Simulation summary

With hybrid DFT (HSE06), we obtain for ordered In<sub>0.2</sub>Ga<sub>0.2</sub>Al<sub>0.6</sub>Sb(11-20) surface (R3m) (6.6 Å film) a calculated band-gap energy of 0.6 eV. Calculations on InPt<sub>2</sub>Ba<sub>2</sub> (C2/c) with HISS yield a calculated band-gap energy of 0.0 eV. Calculations on Al<sub>2</sub>Cr<sub>2</sub>V<sub>3</sub>(11-20) surface (R-3m) (10.5 Å film) with DFT (r2SCAN) (remark: doubtful) yield a calculated band-gap energy of 0.0 eV. With HISS+SOC, we obtain for AgScTe<sub>2</sub> (P-3m1) a calculated band-gap energy of 0.9 eV. With HISS, we obtain for PdLaGe<sub>2</sub> (Cmcm) a calculated band-gap energy of 0.0 eV. Calculations on the (001) surface of perovskite LuGaO3 (Pnma) (10.3 Å film) with HSE12s+SOC yield a calculated band-gap energy of 4.5 eV. With vdW-DF, we obtain for the (100) surface of Co6Pd (I4/mmm) (6.3 Å film) a calculated band-gap energy of 0.0 eV. Calculations on a slab cut parallel to the (111) plane of Tl<sub>3</sub>Sr (about 8 Å thick, with Ba for the outermost Sr) with HSEsol yield a calculated band-gap energy of 0.0 eV. With r2SCAN+SOC, we obtain for GaSc<sub>3</sub> (P6<sub>3</sub>/mmc) a calculated band-gap energy of 0.0 eV. With DFT (PBEsol), we obtain for a slab cut parallel to the (110) plane of CuFe<sub>2</sub>Zr<sub>3</sub> (about 9 Å thick, with Au for the outermost Cu) a calculated band-gap energy of 0.0 eV. With DFT (r2SCAN), we obtain for a slab cut parallel to the (11-20) plane of AuBaGe (about 9 Å thick (on the ordered crystal's own axes), with La for the outermost Ba) a calculated band-gap energy of 0.0 eV. Calculations on a slab cut parallel to the (11-20) plane of HgSrO<sub>2</sub> (about 12 Å thick, with Mg for the outermost Hg) with HSEsol yield a calculated band-gap energy of 3.5 eV. Calculations on RuAs<sub>3</sub>(001) surface (P-1) (11.6 Å film) with hybrid DFT (HSE06) yield a calculated band-gap energy of 0.0 eV. Calculations on SnRhY<sub>2</sub>(010) surface (P2<sub>1</sub>/m) (5.8 Å film) with r2SCAN+SOC yield a calculated band-gap energy of 0.0 eV. Calculations on W<sub>2</sub>VCN<sub>2</sub>(11-20) surface (P-6m2) (7.1 Å film) with hybrid DFT (HSE06) yield a calculated band-gap energy of 0.0 eV. Calculations on the (10-10) surface of IrZnGa (P-62m) (14.4 Å film) with hybrid DFT (HSE06) yield a calculated band-gap energy of 0.0 eV.